DFT results

Task: estimate the RPBE result for Ir/Ir(111), single adatom at a B-type step with alternating Ir and Sn edge atoms (remark: the same calculation in r2SCAN+rVV10 missed its lab check on metal adatoms; the adatom is metastable, as it's lower once it enters or rearranges the surface; the added element's arrangement is assumed).
Answer: adsorption energy at the step foot, relative to the free atom (negative = bound) -5.489 eV

Q: What does RPBE give for an isolated Rh adatom at an Co-alloyed A-type step edge on Rh(111) (Co in alternate edge sites) (remark: the same calculation in r2SCAN+rVV10 missed its lab check on metal adatoms; the added element's arrangement is assumed)?
A: The adsorption energy at the step foot, relative to the free atom (negative = bound) is -4.733 eV.

Task: estimate the RPBE result for a single W adatom at a square-microfacet (A-type) step on the Al(111) surface (remark: the same calculation in r2SCAN+rVV10 missed its lab check on metal adatoms; the adatom is metastable, as it's lower once it enters or rearranges the surface).
Answer: adsorption energy at the step foot, relative to the free atom (negative = bound) -5.294 eV

Q: What does RPBE give for an adsorbed Ag monomer at a type-B step (triangular microfacet) on Cu(111) (remark: the same calculation in r2SCAN+rVV10 missed its lab check on metal adatoms)?
A: The adsorption energy at the step foot, relative to the free atom (negative = bound) is -2.186 eV.

Task: estimate the RPBE result for a single Ru adatom at an A step (square microfacet) of Ru(0001) whose edge carries Sb in every third site (remark: the same calculation in r2SCAN+rVV10 missed its lab check on metal adatoms; the adatom is metastable, as it's lower once it enters or rearranges the surface; functionals disagree on its spin; the added element's arrangement is assumed).
Answer: adsorption energy at the step foot, relative to the free atom (negative = bound) -5.646 eV

Q: What does r2SCAN+rVV10 give for a single Ir adatom at a close-packed step of W(110) (remark: this method missed its lab check on metal adatoms; the slab's magnetism may be an artefact)?
A: The adsorption energy at the step foot, relative to the free atom (negative = bound) is -8.007 eV.

Task: estimate the PBEsol result for a single Mo adatom at a close-packed Mo(110) step with Ag occupying half of the edge sites in alternation (remark: the same calculation in r2SCAN+rVV10 missed its lab check on metal adatoms; the adatom is metastable, as it's lower once it enters or rearranges the surface; the added element's arrangement is assumed).
Answer: adsorption energy at the step foot, relative to the free atom (negative = bound) -6.608 eV

Q: What does PBEsol give for a single Mo adatom at a close-packed step of Ta(110) (remark: the same calculation in r2SCAN+rVV10 missed its lab check on metal adatoms)?
A: The adsorption energy at the step foot, relative to the free atom (negative = bound) is -6.799 eV.

Q: What does RPBE give for an adsorbed Ir monomer at a type-B step (triangular microfacet) on Co(0001) (remark: the same calculation in r2SCAN+rVV10 missed its lab check on metal adatoms; the adatom is metastable, as it's lower once it enters or rearranges the surface)?
A: The adsorption energy at the step foot, relative to the free atom (negative = bound) is -5.858 eV.

Q: What does PBEsol give for a single Ag adatom at an A step (with a square microfacet) of Ag(111) (remark: the same calculation in r2SCAN+rVV10 missed its lab check on metal adatoms)?
A: The adsorption energy at the step foot, relative to the free atom (negative = bound) is -2.854 eV.

Task: estimate the PBEsol result for an adsorbed Co monomer at a type-B step (triangular microfacet) on Pt(111) (remark: the same calculation in r2SCAN+rVV10 missed its lab check on metal adatoms).
Answer: adsorption energy at the step foot, relative to the free atom (negative = bound) -5.121 eV